First-principles data

A neutral Sb atom on N's site in AlN(0001) under H coverage (H atop 3 of 4 outermost atoms, 1.00 nm² lateral cell) was studied in r2SCAN+rVV10 (remark: includes a rearrangement of the surface; its k-points omit Γ, so the gap may be too wide), where its highest occupied level of the slab (with Sb in the sixth atomic layer, relative to vacuum) equals -7.81 eV and its lowest unoccupied level of the slab (with Sb in the sixth atomic layer, relative to vacuum) equals -4.28 eV.